First-principles data

Q: What does r2SCAN meta-GGA give for AgAuIn2Te4 in P-42m?
A: The ρ_calc is 6.26 g cm⁻³, the formation energy ΔEcp relative to the most competing phases is 10 meV per atom and the cohesive energy is 2.87 eV atom⁻¹.

Task: estimate the r2SCAN+rVV10 result for Sb2SiSe7 in P1.
Answer: ρ_calc 4.93 g cm⁻³, formation energy ΔEcp relative to the most competing phases 91 meV per atom and cohesive energy 3.14 eV atom⁻¹

Q: What does r2SCAN+rVV10 give for VAuSb in P4/nmm?
A: The ρ_calc is 10.66 g cm⁻³, the cohesive energy is 4.03 eV atom⁻¹ and the DOS(EF) is 0.559 per eV per atom.

Task: estimate the r2SCAN meta-GGA result for HfFe2Pd5 in I4/mmm.
Answer: ρ_calc 11.50 g cm⁻³, formation energy ΔEcp relative to the most competing phases 59 meV per atom, cohesive energy 4.98 eV atom⁻¹ and DOS(EF) 0.63 per eV per atom

Q: What does r2SCAN+rVV10 give for CaY2Te4 in Fd-3m?
A: The ρ_calc is 4.56 g cm⁻³, the formation energy ΔEcp relative to the most competing phases is 95 meV per atom and the cohesive energy is 4.65 eV atom⁻¹.

Q: What does r2SCAN+U give for CuVF4 in P1?
A: The ρ_calc is 4.29 g cm⁻³, the formation energy ΔEcp relative to the most competing phases is 44 meV per atom and the DOS(EF) is 0.09 per eV per atom.

Q: What does r2SCAN+rVV10 give for ScAl4Bi4 in P2/m (without spin polarization)?
A: The ρ_calc is 7.00 g cm⁻³, the cohesive energy is 3.43 eV atom⁻¹ and the DOS(EF) is 0.238 per eV per atom.

Q: What does r2SCAN+rVV10 give for Mo5O14Cl2 in Cm?
A: The ρ_calc is 4.18 g cm⁻³, the formation energy ΔEcp relative to the most competing phases is 31 meV per atom and the cohesive energy is 5.41 eV atom⁻¹.

Q: What does r2SCAN+rVV10 give for ScGaSb2 in R3m?
A: The ρ_calc is 5.54 g cm⁻³, the formation energy ΔEcp relative to the most competing phases is 54 meV per atom, the cohesive energy is 3.82 eV atom⁻¹ and the DOS(EF) is 0.12 per eV per atom.

Q: What does r2SCAN meta-GGA give for Mg2ZrCr in P4/nmm?
A: The ρ_calc is 3.93 g cm⁻³, the formation energy ΔEcp relative to the most competing phases is 25 meV per atom, the cohesive energy is 3.14 eV atom⁻¹ and the DOS(EF) is 0.41 per eV per atom.

Q: What does r2SCAN+U give for NiF in P42/mmc?
A: The ρ_calc is 5.23 g cm⁻³.

Q: What does r2SCAN meta-GGA give for Cs2NiAs2 in Cmcm?
A: The ρ_calc is 4.86 g cm⁻³, the formation energy ΔEcp relative to the most competing phases is -34 meV per atom and the cohesive energy is 2.89 eV atom⁻¹.

Task: estimate the r2SCAN meta-GGA result for TiCo2Zn in Fm-3m.
Answer: ρ_calc 7.86 g cm⁻³, formation energy ΔEcp relative to the most competing phases -27 meV per atom, cohesive energy 4.19 eV atom⁻¹ and DOS(EF) 0.44 per eV per atom

Q: What does r2SCAN meta-GGA give for Zr2Cr3Si5 in C2/c?
A: The ρ_calc is 5.45 g cm⁻³, the formation energy ΔEcp relative to the most competing phases is 73 meV per atom, the cohesive energy is 4.98 eV atom⁻¹ and the DOS(EF) is 0.39 per eV per atom.

Task: estimate the r2SCAN+U result for tetragonal rutile vanadium(IV) oxide.
Answer: ρ_calc 4.67 g cm⁻³, formation energy ΔEcp relative to the most competing phases 30 meV per atom and DOS(EF) 0.24 per eV per atom
When it is measured, the density is 4.65 g/cm³ (C4 (rutile type)).

Task: estimate the r2SCAN+U result for Cu2MnTiO6 in P2_1/m.
Answer: ρ_calc 5.18 g cm⁻³ and formation energy ΔEcp relative to the most competing phases 38 meV per atom

Task: estimate the r2SCAN+rVV10 result for NiAs-type vanadium monotelluride.
Answer: ρ_calc 6.53 g cm⁻³ and cohesive energy 4.33 eV atom⁻¹

Task: estimate the r2SCAN+rVV10 result for ZnSbCl7 in P-1.
Answer: ρ_calc 3.05 g cm⁻³, formation energy ΔEcp relative to the most competing phases 10 meV per atom and cohesive energy 2.59 eV atom⁻¹

Task: estimate the r2SCAN meta-GGA result for Cu2RuWO6 in Pc.
Answer: ρ_calc 7.53 g cm⁻³, formation energy ΔEcp relative to the most competing phases 117 meV per atom, cohesive energy 5.23 eV atom⁻¹ and DOS(EF) 0.19 per eV per atom

Task: estimate the BEEF-vdW result for Hf2Ta4W7 in R-3m.
Answer: ρ_calc 16.66 g cm⁻³, formation energy ΔEcp relative to the most competing phases 61 meV per atom and DOS(EF) 0.70 per eV per atom

Task: estimate the r2SCAN+U result for Fe3OsO7 in P-1.
Answer: ρ_calc 6.69 g cm⁻³ and formation energy ΔEcp relative to the most competing phases 33 meV per atom

Task: estimate the r2SCAN+rVV10 result for Al3CO2 in P3.
Answer: ρ_calc 3.33 g cm⁻³, formation energy ΔEcp relative to the most competing phases 134 meV per atom, cohesive energy 5.93 eV atom⁻¹ and DOS(EF) 0.03 per eV per atom

Q: What does r2SCAN meta-GGA give for Al2WN4 in Cc?
A: The ρ_calc is 5.36 g cm⁻³, the formation energy ΔEcp relative to the most competing phases is 117 meV per atom and the cohesive energy is 5.92 eV atom⁻¹.

Task: estimate the r2SCAN+U result for BaCo2GeO6 in R-3c.
Answer: ρ_calc 5.40 g cm⁻³ and formation energy ΔEcp relative to the most competing phases -13 meV per atom

Q: What does r2SCAN+rVV10 give for TiRu2O7 in C2/c?
A: The ρ_calc is 5.75 g cm⁻³, the formation energy ΔEcp relative to the most competing phases is 16 meV per atom and the cohesive energy is 5.58 eV atom⁻¹.

Task: estimate the r2SCAN meta-GGA result for Ga2RuO5 in Cmcm.
Answer: ρ_calc 5.81 g cm⁻³, formation energy ΔEcp relative to the most competing phases 142 meV per atom and cohesive energy 4.88 eV atom⁻¹

Task: estimate the r2SCAN meta-GGA result for copper monoxide (CuO) in P4_2/mmc.
Answer: ρ_calc 6.14 g cm⁻³, formation energy ΔEcp relative to the most competing phases 9 meV per atom and cohesive energy 4.11 eV atom⁻¹
When CuO (C2/c) is measured, the cohesive energy is 744.8 kJ/mol, or 3.86 eV per atom (298 K). When CuO (monoclinic, C2/c) is measured, the density is 6.45 g/cm³ (293 K).

Task: estimate the r2SCAN meta-GGA result for ScRu3Ge in P2/m.
Answer: ρ_calc 9.20 g cm⁻³, formation energy ΔEcp relative to the most competing phases 76 meV per atom, cohesive energy 5.79 eV atom⁻¹ and DOS(EF) 0.69 per eV per atom

Q: What does r2SCAN meta-GGA give for YGaTeO6 in Pc?
A: The ρ_calc is 5.90 g cm⁻³ and the cohesive energy is 4.99 eV atom⁻¹.

Task: estimate the r2SCAN meta-GGA result for HfZr3Pd in I4mm.
Answer: ρ_calc 8.78 g cm⁻³, formation energy ΔEcp relative to the most competing phases 44 meV per atom, cohesive energy 5.77 eV atom⁻¹ and DOS(EF) 0.94 per eV per atom

Q: What does r2SCAN meta-GGA give for BaTaAg in P-3m1?
A: The ρ_calc is 6.95 g cm⁻³, the formation energy ΔEcp relative to the most competing phases is 325 meV per atom, the cohesive energy is 4.14 eV atom⁻¹ and the DOS(EF) is 0.79 per eV per atom.

Q: What does r2SCAN meta-GGA give for Sc4MnRh6Si6 in Im-3m (without spin polarization)?
A: The ρ_calc is 6.70 g cm⁻³, the cohesive energy is 5.66 eV atom⁻¹ and the DOS(EF) is 0.543 per eV per atom.